{"compound": "NaNiO2", "space_group": "P2_1/c, no. 14", "system": "+1.5% [100]/[010] shear strain", "method": "GAM", "net magnetic moment [μB per atom]": 0.2}
{"compound": "V3Ag2", "space_group": "I4/mmm", "method": "PET-OMat-S (machine-learned potential)", "formation energy [eV per atom]": 0.2}
{"compound": "MgZn3Se4", "space_group": "P-43m, no. 215", "system": "fixed MgZn3S4 cell", "method": "WC", "calculated smallest direct gap [eV]": 2.275}
{"compound": "MoWO6", "space_group": "P-1, no. 2", "method": "DFT-PBEsol", "remark": "doubtful", "hole mass (harmonic mean over directions) [m_e]": 2.602}